Simulation summary

An Al–Sn defect pair (AlHf–SnHf) in baddeleyite-type hafnium oxide (charge 0, spin 1/2, about C1 symmetry, nucleus: O with 1 Al at 1.85 Å and 2 Hf at 2.04 to 2.13 Å, 2.64 Å from the atom with the most spin) was studied in HSE06 (remark: a lower, rearranged state exists), where its ¹⁷O A-tensor eigenvalue of smallest magnitude equals -0.70 MHz, its ¹⁷O A-tensor eigenvalue of intermediate magnitude equals -0.78 MHz, its ¹⁷O A-tensor eigenvalue of largest magnitude equals -18.9 MHz and its core spin-polarisation contribution to A_iso(¹⁷O) equals 4.82 MHz. A Tc atom occupying an Al lattice site (TcAl) in alpha-alumina (charge -1, spin 1/2, about C3 symmetry, nucleus: O with 3 Al at 1.81 to 1.98 Å and 1 Tc at 2.10 Å, 2.1 Å from the atom with the most spin, mean of 3 alike) was studied in HSE06, where its ¹⁷O A-tensor eigenvalue of smallest magnitude equals 2.59 MHz, its ¹⁷O A-tensor eigenvalue of intermediate magnitude equals 3.22 MHz, its ¹⁷O A-tensor eigenvalue of largest magnitude equals -6.99 MHz and its core spin-polarisation contribution to A_iso(¹⁷O) equals 1.54 MHz.